{"compound": "Sm2VO8P", "space_group": "I-4m2, No. 119", "method": "r2SCAN", "bulk modulus [GPa]": 137}
{"compound": "InHCl2", "space_group": "Immm, No. 71", "method": "r2SCAN", "density [g/cm³]": 3.51, "cohesive energy [eV/atom]": 2.69}
{"compound": "LiBaSrAu", "space_group": "Pmmn", "method": "r2SCAN", "energy above competing phases [meV/atom]": 19, "states at Fermi level [per eV per atom]": 0.62}
{"compound": "SnInMg4Li", "space_group": "P4/mmm, No. 123", "method": "PBEsol", "volume [Å³/atom]": 23}
{"compound": "CdLi2Se2", "space_group": "P3m1, No. 156", "method": "r²SCAN+rVV10", "computed band gap [eV]": 1.7}
{"compound": "CaCdPCl", "space_group": "P-3m1", "method": "r²SCAN+rVV10 with independent particles and HSE06's gap, where absorption reaches 1 per μm", "photon energy at which absorption reaches 1 per μm [eV]": 2.64}
{"compound": "lithium tellurate", "space_group": "P4122, No. 91", "system": "temperature: 300", "method": "r2SCAN", "lattice thermal conductivity in its best direction at 300 K by the Boltzmann equation in r2SCAN [W/(m K)]": 4.02, "mean lattice thermal conductivity with one isotope of each element at 300 K by the Boltzmann equation in r2SCAN [W/(m K)]": 4.06, "share of the heat-carrying phonons' scattering that is by four-phonon collisions at 300 K by the Boltzmann equation in r2SCAN [%]": 6, "free path beyond which half of the heat is carried at 300 K by the Boltzmann equation in r2SCAN [nm]": 38.7}
{"compound": "Sn2GeBr6", "space_group": "C2/m, No. 12", "method": "r²SCAN+rVV10", "volume [Å³/atom]": 29}
{"compound": "Cu5LaP3", "space_group": "Cmcm, No. 63", "method": "r2SCAN", "density [g/cm³]": 6.79, "energy above competing phases [meV/atom]": -5, "cohesive energy [eV/atom]": 4.24, "states at Fermi level [per eV per atom]": 0.25}
{"compound": "SnBa3KSb", "space_group": "Pmc21, No. 26", "method": "HSE06", "computed least direct gap [eV]": 0.70}
{"compound": "TaNa2Cs3O5", "space_group": "C2/c, No. 15", "method": "r2SCAN", "density [g/cm³]": 5.34, "energy above competing phases [meV/atom]": 43, "cohesive energy [eV/atom]": 4.49}
{"compound": "Ga3Al2SiSb4", "space_group": "C2", "method": "r²SCAN, Reuss's bound at 300 K", "Reuss bulk modulus at 300 K by r2SCAN [GPa]": 54.8}